Simulation summary

orthorhombic iron tetraboride, nickel replacing iron (Ni(Fe)), site fraction 1/8
functional: optB88-vdW
density of electronic states g(E) within roughly 0.4 eV on either side of the Fermi level: 0.358 states/eV per atom